Computed values

Ba2CdAs2 (Cmc21) by r2SCAN+rVV10 → largest principal value of the r2SCAN BTE lattice thermal conductivity tensor at 300 K 2.12 W m⁻¹ K⁻¹
Ge5Te6 (R-3), temperature: 300 by Boltzmann equation in r2SCAN → r2SCAN average phonon linewidth-to-frequency ratio at 300 K 10.2 %
Zn3InAlO6 (R3m) by AMSET without the carriers' screening of phonons (r2SCAN's bands fitted to HSE06's, with spin-orbit coupling) → Fröhlich scattering fraction for electrons in the impurity-free crystal at 900 K 98 %, ratio of the maximum n-type power factor along the best axis to the worst-axis power factor at the same carrier concentration (AMSET, 900 K) 9.6, peak n-type thermoelectric power factor S²σ at 900 K along the most favorable axis, from AMSET 3.0 μW/(cm K²), σ (AMSET, ne = 10¹⁹ cm⁻³, T = 900 K) 21 S/cm, μe (n = 10¹⁹ cm⁻³, 900 K, AMSET) 13 cm² V⁻¹ s⁻¹
Ga4SnSb2Se (I-42m) by r2SCAN with spin-orbit coupling → E_inv (r2SCAN, negative for inverted bands) 0.23 eV
Ge2Te3 (C2/m) by DFT (r2SCAN) → modulus of elasticity in shear 5 GPa, elastic modulus 12 GPa
Ta2Pd3Se8 (Pbam) by derived from AMSET without the carriers' screening of phonons (r2SCAN's bands fitted to HSE06's, with spin-orbit coupling), and from the phonons' Boltzmann equation (r2SCAN) → dimensionless figure of merit at 300 K, optimised over hole concentration, using the computed phonon thermal conductivity 0.0356
BaAlBO4 (R3) by DFT (r2SCAN) → compression modulus 106 GPa
V5Ru2Os (I4/mmm) by the Boltzmann equation for a metal (r2SCAN, scaled by Ziman's formula, with PBEsol's spin-orbit correction) → r2SCAN Ziman electron-phonon resistivity at 77 K, SOC-corrected where applicable 3.65 micro-ohm cm
Hf2InC MAX phase by the Boltzmann equation for a metal (on r2SCAN's electron-phonon coupling, with PBEsol's spin-orbit correction) → electronic mean free path ℓ at T = 300 K from r²SCAN, with any spin–orbit coupling correction included 16.1 nm, intrinsic (phonon-limited) resistivity ρe-ph at T = 300 K (r²SCAN plus SOC correction, if any) 13.03 micro-ohm cm, r2SCAN square-wire resistivity ρ (w = 8 nm, T = 300 K, any SOC correction included) 18.6 micro-ohm cm, electron transport relaxation time τtr at 300 K (Drude model, r2SCAN, incl. any SOC correction) 22.2 fs, resistivity anisotropy ρ_max/ρ_min 5.90, minimum eigenvalue of the electron-phonon resistivity tensor ρe-ph at 300 K 9.42 micro-ohm cm
pyrochlore-type La2Zr2O7 by hybrid DFT (HSE06) → theoretical minimum vertical gap between the valence and conduction bands 5.65 eV, theoretical electronic band gap Eg with SOC included 5.62 eV, density 6.06 g/cm^3, ΔE vs. competing phases -54 meV/atom; vs experiment: density = 6.07 g/cm³ (pyrochlore, single crystal, X-ray density, X-ray diffraction)
V2Ru3Si (P-3m1) by DFT (r2SCAN) → V/N 13.0 A^3/atom
Sr5Si7 (P-62m) by r2SCAN+rVV10 → net spin moment 0.00 μB per atom